Simulation summary

1. Lu$_3$Ni$_2$Au (space group P4/mmm): PBEsol+DMFT maximum long-time d-shell magnetic moment in the paramagnetic phase 0.065 μB, largest equal-time local magnetic moment of any d shell 1.012 μB, quasiparticle mass enhancement 1.130
2. beta-TiBr3 (space group P63/mcm), at 3 GPa: PBEsol+DMFT maximum long-time d-shell magnetic moment in the paramagnetic phase 0.412 μB, largest equal-time local magnetic moment of any d shell 1.442 μB, quasiparticle mass enhancement 1.428
3. LaCoAs (space group I4$_1$md), at the lattice parameters of LaRhAs: PBEsol+DMFT maximum long-time d-shell magnetic moment in the paramagnetic phase 0.734 μB, largest equal-time local magnetic moment of any d shell 1.561 μB, quasiparticle mass enhancement 2.051
4. ZrVN2 (space group Pmma), on the lattice of ZrTiN2: PBEsol+DMFT maximum long-time d-shell magnetic moment in the paramagnetic phase 0.859 μB, largest equal-time local magnetic moment of any d shell 1.902 μB, quasiparticle mass enhancement 2.114